## (La, Al) co-substituted perovskite SrTiO3 (1 La on Sr sites and 1 Al on Ti sites per 4 formula units), lowest-energy configuration found, (001) film under -3% biaxial strain, space group P2, pseudocubic axes with a ≤ b, single domain, constant strain, 0 K
r²SCAN+rVV10 with its own Born charges and ε∞ results
remark: this method missed its lab check; for one orientation of the dopants; omits the quantum motion that keeps real SrTiO3 non-polar
total (electronic + ionic) dielectric constant along a: 42.6
static κ along the b axis: 58.1
c-axis static dielectric constant: 116

## amorphous ternary oxide containing indium and zinc in a mole ratio of 1 to 3, O vacancy (charge +1; the missing O was bonded to 4 Zn; nearest metals Zn at 1.9 Å, Zn at 2.1 Å, Zn at 2.3 Å, Zn at 2.4 Å and Zn at 3.4 Å)
LAK on r²SCAN geometries results
remark: not checked against measurements; a learned potential made the glass; the structure isn't a minimum in HSE06; it may ionize in a larger cell; this form is never the stable one in HSE06
second-moment width √M2 of the full In, Ga and H ESR hyperfine envelope: 9.0 mT
square root of the second central moment of the full EPR spectrum due to In, Ga and H hyperfine interactions without the nucleus contributing most: 7.0 mT
participation ratio (PR) of the spin density as a fraction of a roughly 150-atom cell: 0.095

## bare AlN(10-10), C atom (in CH3; bonded to 3 H, and to Al of the surface) of reacted AlMe2Cl (split into CH3AlCl (on Al and N) and CH3 (on Al)), coverage 1.08 per nm²
r²SCAN ΔSCF on r²SCAN+rVV10 geometries results
remark: not checked against measurements; other products may be lower
C 1s binding energy shift relative to C bonded to 3 H and Al in gas-phase AlMe2Cl: -2.43 eV
initial-state part of the C 1s shift (relative to C bonded to 3 H and Al in gaseous AlMe2Cl): -1.04 eV
final-state (screening) part of the C 1s shift (relative to C bonded to 3 H and Al in gaseous AlMe2Cl): -1.39 eV

## surface-hydroxylated α-Al2O3(0001) with bridge-bonded OH at an areal density of 15.3 nm⁻², gain peak (mostly the bend of OH bonded to two Al and Hf; the higher in wavenumber of 2 such) in the infrared difference spectrum (after less before, reacting groups only, field normal to the surface, 20 cm-1 line width) of the step O-H* + HfI4 → O-HfI3* + HI, 1.4 nm² surface cell
r²SCAN+rVV10 results
remark: such values missed their lab check in r2SCAN+rVV10; the product may have lower forms
harmonic normal-mode frequency: 1120 cm⁻¹

## atomic H adsorbed on bare α-quartz SiO2(0001), closed by siloxane bridges, θ = 0.70 nm⁻²
RPBE-D3//r²SCAN+rVV10 results
remark: not checked against measurements
Ead (negative values indicate attraction to the surface): -0.04 eV
adsorption energy referenced to half a gas-phase H2 molecule: 2.24 eV

## rock-salt ZrN in Fm-3m, B migration by the interstitial mechanism, path: the lowest for long-range travel
RPBE results
remark: a rival form or path lies close; not checked against measurements
ΔVm (> 0 if the migration barrier rises under compression): -0.1 Å3
minimum ∂Em/∂ε_biax over orientations, (001) plane, tensile strain positive: -59 meV/%
biaxial strain sensitivity of the activation energy for migration, (001) plane, tension positive, signed maximum over orientations: 128 meV/%
minimum strain derivative of the migration barrier over orientations, uniaxial stress along [100] (tensile strain positive): -102 meV/%
largest (most positive) strain coefficient of the migration energy among orientations, under uniaxial tension along [100]: 53 meV/%

## diamond cubic Si in Fd-3m, Al on Si's site next to interstitial C, charge 0, spin 1/2, about C2v symmetry, nucleus: Si with 4 Si at 2.33 to 2.36 Å, 3.24 Å from the atom with the most spin, mean of 4 alike
PBEsol on HSE06 geometries results
remark: the isotropic part lacks core polarization
isotropic hyperfine interaction with the ²⁹Si nucleus: -26.6 MHz
anisotropic ²⁹Si hyperfine constant b (A∥ = a + 2b): -4.26 MHz

## gas-phase ion-pair formation e⁻ + Hdmae → dmae⁺ (rearranged) + H⁻ + e⁻, parent molecule: 2-dimethylaminoethanol, dmae: 2-dimethylaminoethoxyl radical
ωB97M-V//ωB97X-D3(BJ) results
remark: not checked against measurements
thermochemical threshold at 0 K: 8.49 eV

## Sb-doped polar orthorhombic Hf0.5Zr0.5O2 (Pca2₁) with Sb on 6.25% of cation sites and charge-compensating vacancies on 1.56% of O sites, stress-free, one Hf15Zr15Sb2O63 SQS, most favourable unconstrained ferroelectric reversal path identified in a cell of 32 f.u.
GGA-PBEsol results
remark: not checked against measurements
transition-state energy for polarization switching, relative to the initial polar state: 46.0 meV per formula unit

## gas-phase ligand exchange TiCpCl3 + Al(CH3)3 → Ti(CH3)CpCl2 + Al(CH3)2Cl
ωB97X-D3(BJ) results
new Ti–C bond length in the first product: 2.06 Å
BO_Mayer(Ti–C) of the new bond in product 1: 1.17
Hirshfeld stockholder charge on the first product's titanium atom: 0.37 e
interatomic distance R(Al-Cl) of the newly created bond in the second product: 2.11 Å
Mayer bond order (MBO) of the newly formed Al–Cl bond in the second product: 1.14
Hirshfeld partial charge q(Al) in the second product: 0.58 e

## Ru (ruthenium metal) in P6_3/mmc, impurity-diffusion jump of one titanium atom into a neighboring ruthenium vacancy, hop length 2.7 Å, hop vector (1, 1, 0) in units of the lattice vectors a, b, c
r²SCAN results
remark: not checked against measurements
migration barrier: 1.04 eV

## gas-phase reaction TiI4 → TiI3 + I
a collision-limit estimate on r²SCAN-D4//PBE0-D3(BJ) with Lindemann falloff results
remark: not checked against measurements
upper-limit log10 k (k in s⁻¹) at 300 °C with 100 Pa of N2 as bath gas: -7.9